Simulation summary

MgZn3O4 [P21/m], neutral O vacancy (next to 2 Mg and 4 Zn), 32-atom cell, from the pure elements by MACE-MPA-0 (machine-learned potential) => defect formation energy 5.2 eV
orthorhombic ordered W₀.₈Mo₀.₂Si₂ [Immm], neutral point defect v_W (site 1 of 2), 30-atom cell, from the pure elements by MACE-MPA-0 (machine-learned potential) => defect formation energy 3.1 eV